First-principles data

[r²SCAN] (10-12) BaZrV2O8 surface (space group P-3m1), top layer O, then O: surface energy per unit area = 0.5 J m-2